When neutral V_{Al} in Zr3CoPtNiAl3 (P3, No. 143) (27-atom cell, from the pure elements) is calculated with HSE06 hybrid DFT (remark: doubtful: it includes the strain energy of another functional's geometry), the formation enthalpy is 3.34 eV.